First-principles data

bismuthinite (Bi2S3) (Pnma) (-2.4% biaxial strain in the (001) plane) was studied in r2SCAN+D3(BJ), where its calculated Eg^dir equals 1.644 eV. When Bi2S3 (Pnma) is measured, the smallest direct gap is 1.7 eV (electrodeposited film).
YGe2SbTe5 (P3m1) (-1.5% biaxial strain in the (0001) plane) was studied in HSE06@PBE, where its calculated Eg^dir equals 0.803 eV.